First-principles data

Task: estimate the optB88-vdW on rev-vdW-DF2 geometries result for an ordered monolayer of the phosphonic acid C6H6F9O3P (R-PO(OH)2 → RPO3H* + ½ H2, R = 1H,1H,2H,2H-perfluorohexyl) on bare Ta(110) (3.26 molecules per nm², 1 per cell) (remark: not checked against measurements).
Answer: SAM formation energy per molecule vs the unfunctionalized surface and gas-phase precursor (negative if exothermic) -3.80 eV

Q: What does PBE0-D3(BJ)//ωB97X-D3(BJ) give for the gas-phase protolysis SiH(N(CH3)2)3 + HCOOH → Si(N(CH3)2)3(OCHO) + H2?
A: The H(products) − H(reactants) at 298 K is -97.8 kJ mol⁻¹.

Q: What does B3LYP-D4/C-PCM give for aqueous-phase scission of the titanium–oxygen bond in Ti(OH)3-OTi(OH)3 (a molecular model for TiO2) by H3PO4 (no added explicit waters, c(etchant) = 1 mol dm⁻³, path starting with coordination of the new group to the metal) (remark: this method missed its lab check; the metal has fewer neighbors than in many solids, so may react far more easily than its film; the metal may hold too few waters; ωB97M-V's barriers on metals are below measured ones; forms with a further bridge, which can be much lower, were left out)?
A: The free energy rise between the two structures that determine the ωB97M-V barrier (25 °C) is 59.5 kJ mol⁻¹.

Task: estimate the LAK on r2SCAN geometries result for an O atom (bonded to 1 In and 2 Ga; 3.71 Å from the defect) at interstitial H (charge +1; as a hydroxyl; nearest metals Ga at 2.4 Å, In at 2.8 Å, Ga at 2.8 Å, In at 3.0 Å and Ga at 3.1 Å) in amorphous In-Ga oxide (In:Ga = 1:2) (remark: such values missed their lab check; a learned potential made the glass).
Answer: ¹⁷O C_Q 5.16 MHz